According to r2SCAN+rVV10, a surface Cu atom (bonded to 9 Cu, and to N of the adsorbate; 0.3 Å above the adsorbate-free surface's top heavy atom; one of 3 alike) beside intact adsorbed Mo(NtBu)2(NMe2)2 on adsorbate-free Cu(111) (coverage 0.67 per nm²) has a shortest Cu-Cu bond distance of 2.52 Å, a longest Cu–Cu bond length of 2.68 Å and an interatomic distance of the Cu-N bond (substrate to adsorbate) of 2.10 Å.